With r2SCAN+D4, we obtain for SeOCl2 in P-1 a density of 2.72 g/cm³ and an energy above competing phases of 20 meV/atom.
Calculations on NdMnRh3B in P6/mmm with r2SCAN yield a density of 9.27 g/cm³, an energy above competing phases of -12 meV/atom and a states at Fermi level of 0.42 per eV per atom.
With r2SCAN, we obtain for the chromium iron rhodium germanide CrFeRhGe in F4̄3m a density of 8.99 g/cm³, an energy above competing phases of 151 meV/atom, a cohesive energy of 4.50 eV/atom and a states at Fermi level of 0.40 per eV per atom.
With PBEsol, we obtain for the lutetium rhenium osmium silicide LuRe₂OsSi₂ in Amm2 a density of 13.75 g/cm³ and a states at Fermi level of 0.44 per eV per atom.
In experiments on Na2MnCl4 (Pbam), the density is 2.53 g/cm³ (Sr2PbO4 type, single crystal, flotation in toluene). Calculations on the sodium manganese chloride Na₂MnCl₄ in Pbam with r2SCAN+U yield a density of 2.55 g/cm³ and an energy above competing phases of 6 meV/atom.
Calculations on Cs2AuTaS4 in C2 with r2SCAN+rVV10 yield a density of 5.09 g/cm³ and a cohesive energy of 4.44 eV/atom.
With r2SCAN+U, we obtain for the iron chromium molybdenum oxide Fe₂CrMoO₆ in R3 a density of 5.61 g/cm³.
Calculations on NiFeO2(OH) in R3m with r2SCAN+rVV10 yield a density of 4.90 g/cm³, an energy above competing phases of 54 meV/atom and a cohesive energy of 4.82 eV/atom.
Experiment gives MgAl2H8 (P-3m1) a density of 1.1 g/cm³. Calculations on MgAl₂H₈ (magnesium alanate) in P3̄m1 with r2SCAN+rVV10 yield a density of 1.07 g/cm³, an energy above competing phases of 56 meV/atom and a cohesive energy of 2.62 eV/atom.
Calculations on the rubidium chromium fluoride Rb₃CrF₆ in Fm3̄m with r2SCAN+U yield a density of 3.81 g/cm³ and an energy above competing phases of 13 meV/atom.
Calculations on the Lu-In compound LuIn₃ in Pm3̄m with r2SCAN yield a density of 9.09 g/cm³, a cohesive energy of 3.30 eV/atom and a states at Fermi level of 0.48 per eV per atom.
Calculations on Na3Zr2Sn2N5 in P3m1 with r2SCAN yield a density of 5.09 g/cm³, an energy above competing phases of 25 meV/atom and a cohesive energy of 4.62 eV/atom.
Calculations on the potassium cadmium antimonide KCdSb in P6₃/mmc with r2SCAN+rVV10 yield a density of 4.52 g/cm³, an energy above competing phases of 29 meV/atom and a cohesive energy of 2.17 eV/atom.
Measurements on PdBr2 (P21/c) find a cohesive energy of 2.47 eV per atom (heats of formation). Measurements on PdBr2 (monoclinic, P21/c) find a density of 5.173 g/cm³ (289 K). With r2SCAN+rVV10, we obtain for PdBr₂ (palladium(II) bromide) in I4₁/a (non-spin-polarized) a density of 5.78 g/cm³ and a cohesive energy of 2.87 eV/atom.
In the lab, La2O3 (P-3m1) shows a density of 6.51 g/cm³ (approximate) and a cohesive energy of 7.052 eV per atom (heats of formation). With r2SCAN, we obtain for La2O3 in Pnma a density of 6.83 g/cm³, an energy above competing phases of 75 meV/atom and a cohesive energy of 6.88 eV/atom.
With r2SCAN+rVV10, we obtain for ThCr2Si2-type Ru₂BaAs₂ a density of 7.69 g/cm³, an energy above competing phases of -146 meV/atom, a cohesive energy of 5.16 eV/atom and a states at Fermi level of 0.33 per eV per atom.
Calculations on Mg₂TiO₆Te in P3̄ with r2SCAN+rVV10 yield a density of 4.30 g/cm³, an energy above competing phases of 18 meV/atom and a cohesive energy of 5.42 eV/atom.
Calculations on the rubidium scandium sulfide RbScS₂ in R3̄m with r2SCAN+rVV10 yield a density of 3.37 g/cm³, an energy above competing phases of -60 meV/atom and a cohesive energy of 4.82 eV/atom.
With r2SCAN, we obtain for the Na-Ac-Hg compound NaAcHg₂ in Fm3̄m (non-spin-polarized) a density of 9.37 g/cm³, a cohesive energy of 1.83 eV/atom and a states at Fermi level of 0.533 per eV per atom.
In experiments on CdSe (P63mc), the density is 5.74 g/cm³ (300 K) and the cohesive energy is 108.8 kcal/mol (atomization energy per formula unit). With r2SCAN+rVV10, we obtain for CdSe (cadmium selenide) in Cmcm a density of 6.44 g/cm³, an energy above competing phases of 176 meV/atom and a cohesive energy of 2.57 eV/atom.
Calculations on SnGe₂As₂ in P3̄m1 with r2SCAN yield a density of 5.15 g/cm³, an energy above competing phases of 47 meV/atom, a cohesive energy of 3.36 eV/atom and a states at Fermi level of 0.008 per eV per atom.
Experiment gives InTeI (monoclinic, P21/c) a density of 5.07 g/cm³ (experimental density, not X-ray). With r2SCAN+rVV10, we obtain for InTeI in P3m1 a density of 5.16 g/cm³, an energy above competing phases of 23 meV/atom and a cohesive energy of 2.71 eV/atom.
Calculations on Mn₄As₂Te in R3̄m with r2SCAN+rVV10 yield a density of 5.94 g/cm³, an energy above competing phases of 12 meV/atom and a cohesive energy of 3.65 eV/atom.
Measurements on LaKSiS4 (monoclinic) find a density of 3.127 g/cm³ (single crystal, from X-ray cell). With r2SCAN+rVV10, we obtain for LaKSiS₄ in P2₁ a density of 3.12 g/cm³, an energy above competing phases of -41 meV/atom and a cohesive energy of 4.89 eV/atom.
With r2SCAN+U, we obtain for the nickel iron chloride NiFe₂Cl₈ in C2/m a density of 2.94 g/cm³ and an energy above competing phases of 48 meV/atom.
With r2SCAN, we obtain for the Sr-La-Cd compound SrLaCd in P4/mbm a density of 4.95 g/cm³, an energy above competing phases of 92 meV/atom, a cohesive energy of 2.42 eV/atom and a states at Fermi level of 1.00 per eV per atom.
With r2SCAN, we obtain for Na3Ba2Os2O12 in Pmm2 a density of 5.39 g/cm³, a cohesive energy of 4.71 eV/atom and a states at Fermi level of 0.696 per eV per atom.
Calculations on the Th-Co-Ni compound Th₂Co₉Ni₈ in R3̄m with r2SCAN yield a density of 9.97 g/cm³, an energy above competing phases of 70 meV/atom, a cohesive energy of 4.95 eV/atom and a states at Fermi level of 0.68 per eV per atom.
With r2SCAN, we obtain for Pb3ZrS2 in P-3m1 a density of 7.83 g/cm³, an energy above competing phases of 18 meV/atom, a cohesive energy of 4.22 eV/atom and a states at Fermi level of 0.49 per eV per atom.
With rev-vdW-DF2, we obtain for MgTiN2 in R-3m a density of 4.25 g/cm³ and an energy above competing phases of -98 meV/atom.
With r2SCAN+rVV10, we obtain for TlBiI4 in P2/c a density of 5.97 g/cm³, an energy above competing phases of 40 meV/atom and a cohesive energy of 2.34 eV/atom.
With PBE, we obtain for the silver rhodium sulfide AgRhS₂ in R3̄m a density of 5.79 g/cm³, an energy above competing phases of -22 meV/atom and a cohesive energy of 3.96 eV/atom.